SiCl4 adsorbed on Ru(0001), with a quarter layer of O in hcp hollows (2×2), coverage 0.99 per nm², intact by r2SCAN+rVV10 (remark: at best metastable, as a reacted form is lower in r2SCAN+rVV10) -> net Bader charge of the adsorbate 0.02 e, ΔWF on adsorption -0.56 eV
GaCl adsorbed on hydroxylated α-Al2O3(0001), with 15.3 bridging OH per nm², coverage 0.73 per nm², intact by r2SCAN+rVV10 (remark: partly dissociated, with a bond stretched by over 18%) -> net Bader charge of the adsorbate -0.03 e, vacuum level shift upon adsorption 1.14 eV